Calculated properties

With r²SCAN, we obtain for MnNi$_9$Ga$_2$ (space group P4/mmm) (remark: metallic, and in good metals electrons carry most of the heat) a Pugh's ductility index (B/G) of 2.13, a v$_l$ of 5.93 km s⁻¹, a sound velocity v$_T$ (shear mode) of 3.19 km s⁻¹, an average elastic wave velocity v$_m$ of 3.56 km s⁻¹, a Debye temperature of 475 K and a κ$_L$,min of 1.4 W/m·K.

Calculations on Sc$_6$Sb$_5$Te (space group C2/m) with r2SCAN+rVV10 (remark: metallic, and in good metals electrons carry most of the heat) yield a Pugh's ductility index (B/G) of 1.64, a v$_l$ of 4.87 km s⁻¹, a sound velocity v$_T$ (shear mode) of 2.82 km s⁻¹, an average elastic wave velocity v$_m$ of 3.13 km s⁻¹, a Debye temperature of 319 K and a κ$_L$,min of 0.68 W/m·K.

With r²SCAN, we obtain for Cu$_8$O$_7$ (space group Cm) a Pugh's ductility index (B/G) of 5.67, a v$_l$ of 5.05 km s⁻¹, a sound velocity v$_T$ (shear mode) of 1.91 km s⁻¹, an average elastic wave velocity v$_m$ of 2.17 km s⁻¹, a Debye temperature of 289 K and a κ$_L$,min of 0.99 W/m·K.

Calculations on YIrC2 (space group Amm2) with r²SCAN (remark: metallic, and in good metals electrons carry most of the heat) yield a Pugh's ductility index (B/G) of 2.23, a v$_l$ of 5.44 km s⁻¹, a sound velocity v$_T$ (shear mode) of 2.88 km s⁻¹, an average elastic wave velocity v$_m$ of 3.22 km s⁻¹, a Debye temperature of 402 K and a κ$_L$,min of 1.1 W/m·K.

With r2SCAN+rVV10, we obtain for Cd$_2$TeS (space group R3m) a Pugh's ductility index (B/G) of 3.46, a v$_l$ of 3.58 km s⁻¹, a sound velocity v$_T$ (shear mode) of 1.64 km s⁻¹, an average elastic wave velocity v$_m$ of 1.84 km s⁻¹, a Debye temperature of 178 K and a κ$_L$,min of 0.40 W/m·K.

Calculations on Mg2CoGe2 (space group C2/m) with r²SCAN (remark: metallic, and in good metals electrons carry most of the heat) yield a Pugh's ductility index (B/G) of 1.90, a v$_l$ of 5.20 km s⁻¹, a sound velocity v$_T$ (shear mode) of 2.89 km s⁻¹, an average elastic wave velocity v$_m$ of 3.22 km s⁻¹, a Debye temperature of 375 K and a κ$_L$,min of 0.93 W/m·K.

Calculations on Dy$_4$RhCd (space group F-43m) with r²SCAN (remark: metallic, and in good metals electrons carry most of the heat) yield a Pugh's ductility index (B/G) of 2.17, a v$_l$ of 3.32 km s⁻¹, a sound velocity v$_T$ (shear mode) of 1.77 km s⁻¹, an average elastic wave velocity v$_m$ of 1.98 km s⁻¹, a Debye temperature of 200 K and a κ$_L$,min of 0.44 W/m·K.

Calculations on BiGa$_2$Al(BO$_3$)$_4$ (space group C2) with r²SCAN yield a Pugh's ductility index (B/G) of 2.49, a v$_l$ of 7.51 km s⁻¹, a sound velocity v$_T$ (shear mode) of 3.84 km s⁻¹, an average elastic wave velocity v$_m$ of 4.30 km s⁻¹, a Debye temperature of 603 K and a κ$_L$,min of 1.9 W/m·K.

With r²SCAN, we obtain for CsBa(CO$_3$)F (space group P-6m2) a Pugh's ductility index (B/G) of 2.44, a v$_l$ of 3.90 km s⁻¹, a sound velocity v$_T$ (shear mode) of 2.01 km s⁻¹, an average elastic wave velocity v$_m$ of 2.25 km s⁻¹, a Debye temperature of 248 K and a κ$_L$,min of 0.60 W/m·K.

Calculations on Ca$_2$Cu$_4$ZnSi$_3$ (space group P-4m2) with r²SCAN (remark: metallic, and in good metals electrons carry most of the heat) yield a Pugh's ductility index (B/G) of 2.08, a v$_l$ of 5.61 km s⁻¹, a sound velocity v$_T$ (shear mode) of 3.04 km s⁻¹, an average elastic wave velocity v$_m$ of 3.39 km s⁻¹, a Debye temperature of 398 K and a κ$_L$,min of 1.0 W/m·K.

Calculations on Ba$_8$PdBi$_5$ (space group I-4) with r2SCAN+rVV10 (remark: metallic, and in good metals electrons carry most of the heat) yield a Pugh's ductility index (B/G) of 2.15, a v$_l$ of 2.61 km s⁻¹, a sound velocity v$_T$ (shear mode) of 1.40 km s⁻¹, an average elastic wave velocity v$_m$ of 1.56 km s⁻¹, a Debye temperature of 135 K and a κ$_L$,min of 0.25 W/m·K.

With r²SCAN, we obtain for CrCo$_2$ (space group Cmcm) (remark: metallic, and in good metals electrons carry most of the heat) a Pugh's ductility index (B/G) of 1.48, a v$_l$ of 5.65 km s⁻¹, a sound velocity v$_T$ (shear mode) of 3.37 km s⁻¹, an average elastic wave velocity v$_m$ of 3.73 km s⁻¹, a Debye temperature of 498 K and a κ$_L$,min of 1.4 W/m·K.